Simulation summary

Q: What does HSE06 hybrid DFT give for the O self-interstitial in monoclinic zirconium(IV) oxide (charge +1, spin 1/2, about C1 symmetry, nucleus: Zr with 8 O at 2.05 to 2.79 Å, 2.79 Å from the atom with the most spin) (remark: this charge is never the stable one; the isotropic part is numerically unsure by about 3 MHz; the isotropic part lacks core polarization)?
A: The principal ⁹¹Zr hyperfine value (smallest in size) is -1.75 MHz, the principal ⁹¹Zr hyperfine value (middle in size) is -2.70 MHz and the principal ⁹¹Zr hyperfine value (largest in size) is -8.41 MHz.